Calculated properties

DFT-r2SCAN run on substitutional Ag on the Al sublattice at the (211) twin boundary in θ-CuAl₂, most stable site, one solute atom per 0.74 nm² finished: shortest Ag-Al distance from the solute = 2.58 Å, shortest Ag-Cu distance from the solute = 2.61 Å, Bader charge of the Ag solute = -1.07 e, Voronoi volume of the Ag solute = 15.9 Å³